Computed values

## the gas-phase addition RuOF4 + H2S → Ru(OH)(SH)F4
ωB97X-D3(BJ) results
remark: spin-contaminated
separation in the product of the hydrogen and sulfur atoms whose bond was cleaved: 4.76 Å
Mayer bond order between the formerly bonded H and S atoms in the product: 0.00
newly formed Ru–S bond distance in the product: 2.50 Å
MBO of the newly formed Ru–S bond in the product: 0.57
newly formed H–O bond distance in the product: 0.97 Å
MBO of the newly formed H–O bond in the product: 0.93